We ran PET-OMat-S (machine-learned potential) on an As-for-Se substitution (AsSe) in BaNiSe2 (R-3m, No. 166) (substitution level 1/16) and found that its substitution energy is 0.9 eV.
We ran r2SCAN on WC-type NbN and found that its energy of formation is -1.3 eV per atom. As measured, NbN (phase not stated) has a formation enthalpy of -235.1 kJ/mol (298 K).
When GaAl2P3 (P3m1) is calculated with PBE (remark: doubtful: it includes the strain energy of another functional's geometry), the energy of formation is -0.6 eV per atom.
When NbReSi (P-62m) is calculated with LDA, the density of states within about 0.4 eV of the Fermi level is 0.587 states/eV per atom.
We ran LDA on neutral H at an interstitial site (H_i) in ordered In0.6Ga0.4Sb0.4As0.6 (Cm, No. 8) (cell size N_atoms = 30) and found that its calculated gap between filled and empty levels is 0.000 eV.
When a P-for-C substitution (PC) in Hf3CN2 (P-3m1, No. 164) (substitution level 1/4) is calculated with PBE, the substitution energy is 1.8 eV.
We ran PBE on a (11-20) slab of ZnGeAs2 (R3m, No. 160) (d_slab = 4.0 Å) and found that its ionization potential is 5.4 eV.
We ran PBEsol on a (010) slab of PtPdGe2 (Pmc2_1, No. 26) (d_slab = 6.2 Å) and found that its work function is 4.9 eV.
When a (100) slab of ordered InAs0.6Sb0.4 (Imm2, No. 44) (d_slab = 9.0 Å) is calculated with revPBE, the ionization potential is 4.7 eV.
We ran vdW-DF-cx on a Bi-for-Mg substitution (BiMg) in normal spinel MgGa2O4 (substitution level 1/4) and found that its calculated widest gap near the Fermi level is 1.853 eV and its calculated gap between filled and empty levels is 0.000 eV.
We ran PBE on YHf (C2/m, No. 12) (remark: doubtful: it includes the strain energy of another functional's geometry) and found that its energy of mixing from Y and Hf in the P63/mmc structure is 160.7 meV/atom.
When LaYTa2O8 (Cm) is calculated with PBEsol, the density is 6.307 g/cm³, the mean distance to the nearest neighbour is 1.986 Å, the lattice constant a is 13.70 Å, the lattice constant b is 3.981 Å, the lattice constant c is 7.167 Å and the β of the conventional cell is 104.8 °.